First-principles data

B$_2$AlN$_3$ (P3m1, #156)
functional: DFT (PBE)
calculated E$_g$ (direct): 4.216 eV

W3MoO12 (P4/mmm), +2.25% shear strain between [100] and [001]
functional: DFT (PBEsol)
calculated E$_g$ (direct): 0.239 eV

rutile GeO$_2$, +2% strain applied along the [001] axis
functional: HSE06@PBE
calculated E$_g$ (direct): 3.242 eV
measured: unstrained GeO2 (rutile, P42/mnm): band gap 4.68 eV

Sn$_3$S$_4$Se$_2$ (P3m1, #156)
functional: HSE06@PBE
calculated E$_g$ (direct): 1.856 eV

NaMgBO$_3$ (C2/c, #15)
functional: HSE06+D3(BJ)-ATM
calculated E$_g$ (direct): 5.663 eV

Ga$_2$AlPAs$_2$ (Pm, #6), (001) plane strained biaxially by -1%
functional: HSE06@PBE
calculated E$_g$ (direct): 1.969 eV

ordered Mg$_{0.5}$Cd$_{0.5}$Sn$_{0.5}$Ge$_{0.5}$O$_3$ (R3, #146)
functional: DFT (r2SCAN)
calculated E$_g$ (direct): 2.330 eV

wurtzite MgO (P63mc), +2% biaxial strain in the (10-10) plane, other dimensions held
functional: GW (G₀W₀@PBE)
calculated E$_g$ (direct): 5.313 eV
measured: unstrained MgO (rocksalt, Fm-3m): band gap 7.77 eV (300 K)

Rb$_2$CuSbCl$_6$ (P$\bar{3}$m1, #164), P = 6 GPa
functional: revPBE
calculated E$_g$ (direct): 1.710 eV

Pb$_2$TiSnO$_6$ (P4/mmm, #123), P = 15 GPa
functional: hybrid DFT (HSE06)
calculated E$_g$ (direct): 2.935 eV

rosiaite-type CaSb$_2$O$_6$
functional: HSEsol
calculated E$_g$ (direct): 4.738 eV

InAlO$_3$ (R32, #155), +2.25% strain applied along the [0001] axis
functional: GW (G₀W₀@PBE)
calculated E$_g$ (direct): 4.526 eV